With optB88-vdW+U, we obtain for Pb substituting for Al in zinc-blende AlAs [F-43m] (1 in 27) (remark: doubtful) a net spin magnetic moment per cell of 0.242 μB and a max. atomic spin moment ms of 0.027 μB.
Calculations on Cl-site Te (Te(Cl)) in K4AuCl3 [Pm-3m, #221] (site fraction 1/12) with GGA-PBEsol yield a net spin magnetic moment per cell of 1 μB and a max. atomic spin moment ms of 0.645 μB.
With HSE, we obtain for the (10-10) face of Ti3ZnN [P6_3/mmc, #194] (slab thickness = 9.8 Å) (remark: doubtful: it includes the strain energy of another functional's geometry) a surface energy per unit area of 2.2 J m⁻².
With HSE, we obtain for Ti2GeO6 [C2/c, #15] a calculated energy gap of 5.6 eV.
With M06-SX, we obtain for Ag3PTe4 [Pmn2_1, #31] a calculated energy gap of 0.8 eV.
With r²SCAN, we obtain for the (11-20) face of ScInTe2 [R-3m, #166] (slab thickness = 10.4 Å) an E_vac − E_VBM of 4.0 eV.
With HSE, we obtain for the (100) face of Mg3ZnIn [C2/m, #12] (slab thickness = 10.0 Å) (remark: doubtful: it includes the strain energy of another functional's geometry) a surface energy per unit area of 0.6 J m⁻².
Calculations on the (001) surface of GaSb [P42/mnm] (6.5 Å film) with vdW-DF2 (remark: doubtful: it includes the strain energy of another functional's geometry) yield a surface energy per unit area of 0.4 J m⁻².
Calculations on the (10-10) face of Y6GaSn2 [P-62m, #189] (slab thickness = 21.3 Å) with optB88-vdW yield a work function of 2.4 eV.
Calculations on Zn2TaNb3N8 [R-3m] with PBEsol+DMFT yield a largest persistent d-electron local moment in the paramagnet of 0.017 μB and a maximum equal-time d-shell moment of 1.494 μB.
With PET-OMat-S (machine-learned potential), we obtain for the (10-11) surface of CaZn2Bi2 [P-3m1] (10.4 Å film) a surface energy per unit area of 0.2 J m⁻².
Calculations on InSbGeTe4 [R3m, #160] with optPBE-vdW yield a calculated minimum vertical band gap of 0.704 eV.